First-principles data

A Pd_Hf center in monoclinic hafnium dioxide [P2₁/c] (net spin 1 μB at charge -3 and 0 μB at charge -4) was studied in DD-r2SCAN (remark: it has rearranged away from the named sites; a lower electronic state was found; one vibration describes it poorly; such values missed their lab check), where its Huang–Rhys S of the final charge state -3 after a vertical transition at the geometry of charge state -4 equals 88, its effective phonon energy ħΩ in charge state -3, along the -3/-4 configuration coordinate equals 21 meV, its Huang–Rhys S of the final charge state -4 after a vertical transition at the geometry of charge state -3 equals 78 and its effective phonon energy ħΩ in charge state -4, along the -3/-4 configuration coordinate equals 23 meV. Hf_Si-Hᵢ in alpha-quartz silicon dioxide [P3₂21] (net spin 1 μB at charge 0 and 0 μB at charge -1, in a metastable form at charge 0) was studied in DFT-r2SCAN (remark: one charge is never the lowest (negative U); one vibration describes it poorly; such values missed their lab check), where its Huang–Rhys S of the final charge state 0 after a vertical transition at the geometry of charge state -1 equals 60, its effective phonon energy ħΩ in charge state 0, along the 0/-1 configuration coordinate equals 27 meV, its Huang–Rhys S of the final charge state -1 after a vertical transition at the geometry of charge state 0 equals 53, its effective phonon energy ħΩ in charge state -1, along the 0/-1 configuration coordinate equals 54 meV and its free-to-bound emission linewidth at 0 K (hole capture in charge state -1) equals 0.61 eV.